{"formula": "tetragonal HfTiNi2Cu2In2", "sg": "P-4m2", "xc": "DFT-r2SCAN", "a-axis length [Å]": 4.387, "c-axis lattice parameter [Å]": 6.216}
{"formula": "rhombohedral La2CuAl6Si4", "sg": "R-3m", "case": "Sr incorporated on the La sublattice (SrLa), substituted fraction x = 1/8", "xc": "DFT-HSE06", "electronic density of states near the Fermi level (within about 0.4 eV) [states/eV per atom]": 0.222}
{"formula": "tetragonal Sc8Te3S", "sg": "I4mm", "xc": "PET-MAD-S 1.6 (machine-learned potential)", "formation energy [eV atom⁻¹]": -0.9}
{"formula": "orthorhombic TaNbMo2(010) surface", "sg": "Cmm2", "case": "film 6.9 angstroms in thickness", "xc": "r2SCAN+SOC", "remark": "doubtful: it includes the strain energy of another functional's geometry", "surface energy per unit area [J m⁻²]": 2.8}
{"formula": "PdPbF6", "sg": "R-3m", "xc": "DFT-PBEsol", "calculated lowest direct bandgap [eV]": 1.695}
{"formula": "orthorhombic ZrTi2Ni4Si4", "sg": "Immm", "xc": "DFT-r2SCAN", "calculated density [g/cm^3]": 6.115, "average nearest-neighbor distance [Å]": 2.394, "a-axis length [Å]": 3.719, "lattice parameter b [Å]": 6.370, "c-axis lattice parameter [Å]": 12.24, "mean interatomic distance between titanium and its 6 nearest neighbouring atoms [Å]": 2.675}
{"formula": "MgYAu2", "sg": "P4/mmm", "case": "neutral Au vacancy, 32-atom cell", "xc": "DFT-r2SCAN", "remark": "doubtful: a label or description may not fit the structure that was computed", "average displacement of first-nearest-neighbor atoms away from the defect site [Å]": -0.032}
{"formula": "Zr6InAl", "sg": "Pm-3", "case": "Ge substituting for Al, 1 in 4", "xc": "DFT-PBEsol", "electronic density of states near the Fermi level (within about 0.4 eV) [states/eV per atom]": 1.119}
{"formula": "MgCuP", "sg": "P-62m", "case": "(10-10) surface, 21.7 Å film", "xc": "PET-OMat-S (machine-learned potential)", "surface energy per unit area [J m⁻²]": 1.0}
{"formula": "monoclinic Na2MgIrO4", "sg": "P2/m", "case": "F incorporated on the O sublattice (FO) (6-fold site), substituted fraction x = 1/16", "xc": "DFT-r2SCAN", "a-axis length [Å]": 5.255, "lattice parameter b [Å]": 3.137, "c-axis lattice parameter [Å]": 5.539, "mean dopant–neighbour distance over the 6 closest atoms [Å]": 2.282, "change in average atomic volume [%]": 0.355}
{"formula": "triclinic CuZn3InS5", "sg": "P1", "case": "Cl incorporated on the S sublattice (ClS) (site 2 of 10), dopant: Cl, 5%", "xc": "r2SCAN+D3(BJ)-ATM", "net spin magnetic moment per cell [μ_B]": 1, "maximum local spin moment [μ_B]": 0.237}
{"formula": "rhombohedral InAl3N4(11-20) surface", "sg": "R3m", "case": "film 6.4 angstroms in thickness", "xc": "HSEsol+SOC", "electron affinity [eV]": 3.6}
{"formula": "pyrite palladium dinitride(001) surface", "case": "film 7.3 angstroms in thickness", "xc": "mBEEF", "vacuum work function [eV]": 4.3}
{"formula": "rhombohedral Ga3Al4P6Sb", "sg": "R3m", "xc": "DFT-r2SCAN", "a-axis length [Å]": 3.932, "c-axis lattice parameter [Å]": 67.57}
{"formula": "orthorhombic PtSi", "sg": "Pnma", "xc": "DFT-r2SCAN", "electronic density of states near the Fermi level (within about 0.2 eV) [states/eV per atom]": 0.213}
{"formula": "hexagonal Hf4GeC2Bi(11-20) surface", "sg": "P-6m2", "case": "film 8.3 angstroms in thickness", "xc": "HISS", "vacuum work function [eV]": 3.9}
{"formula": "tetragonal Nb5Mo4Al", "sg": "P4/mmm", "case": "neutral Nb on the Mo site (NbMo) (8-fold site), 40 atoms per supercell, pure elements as reference", "xc": "DFT-PBEsol", "E_f [eV]": 0.2}
{"formula": "Cu2CdSnTe4", "sg": "I-42m", "case": "Fe substituting for Cu, 25% Fe", "xc": "DFT-r2SCAN", "a-axis length [Å]": 6.277, "c-axis lattice parameter [Å]": 12.46, "mean dopant–neighbour distance over the 4 closest atoms [Å]": 2.622, "change in average atomic volume [%]": 1.436}
{"formula": "monoclinic Sc3In2AlN6", "sg": "P2/m", "case": "C incorporated on the N sublattice (CN) (next to 4 In and 2 Sc), dopant: C, 8.33%", "xc": "DFT (LDA)", "remark": "doubtful", "net spin magnetic moment per cell [μ_B]": 0.323, "maximum local spin moment [μ_B]": 0.084}
{"formula": "hexagonal Zn4Al3", "sg": "P6_3/m", "xc": "DFT-PBEsol", "electronic density of states near the Fermi level (within about 0.4 eV) [states/eV per atom]": 0.354}
{"formula": "BeZn2SSe2", "sg": "Imm2", "case": "(100) surface, 7.6 Å film", "xc": "DFT-PBEsol", "VBM depth below vacuum [eV]": 5.8}
{"formula": "tetragonal RbAgI2(100) surface", "sg": "I-4m2", "case": "film 9.0 angstroms in thickness", "xc": "DFT-HSE06", "calculated lowest direct bandgap [eV]": 3.455}
{"formula": "tetragonal Y2Cu8Al3Ga", "sg": "P-4m2", "xc": "SevenNet-l3i5 (machine-learned potential)", "polycrystalline shear modulus in the Voigt-Reuss-Hill approximation [GPa]": 34.75, "modulus of elasticity (Hill average) [GPa]": 94.36, "highest zone-center phonon frequency of the computed cell [cm⁻¹]": 466.1, "ΔH_mix relative to YCu4Al2 (I4/mmm) and YCu4Ga2 (I4/mmm) [meV/atom]": -5.015, "Poisson's ratio (Hill)": 0.358, "polycrystalline P-wave velocity [km/s]": 4.878}
{"formula": "orthorhombic calcium metagermanate perovskite", "case": "Na incorporated on the Ca sublattice (NaCa), substituted fraction x = 1/8", "xc": "DFT-r2SCAN", "substitution energy E_sub [eV]": 5.2}